Computed values

At the rev-vdW-DF2 level, H(ads) on HfN(100), Hf/N-terminated (remark: the program warned about an electronic state) shows a nearest-neighbour H_ads–Hf_surf distance of 1.91 angstrom.